Simulation summary

HfSiC2 (P63mc, hexagonal) by HSE06@PBE -> computed direct gap E_g,dir 1.895 eV